First-principles data

compound & case & functional & remark & segregation energy at the most stable site, relative to the most stable site in bulk Cu (negative = bound) [eV] \\
\hline
Ag at the Σ9 (111)/(-1-15)[1-10] asymmetric tilt grain boundary in fcc Cu & solute concentration per unit boundary area: 1.0 nm⁻² & PBEsol & the same calculation in r2SCAN missed its lab check; a lower structure may exist & -0.43 \\